Simulation summary

[r2SCAN] interstitial O near the interface of Al2O3 on cation-terminated In0.5Ga0.5As(001), 3.0 Å into the In0.5Ga0.5As from interface 2, the lower cation-terminated (001) face of In0.5Ga0.5As against Al2O3, bonded to 1 As + 1 Ga at charge 0, bonded to 2 Al + 1 Ga at charge -2 (remark: one site in one model; shallow levels aren't counted): defect charge q stable over the whole In0.5Ga0.5As bandgap = 0.00 e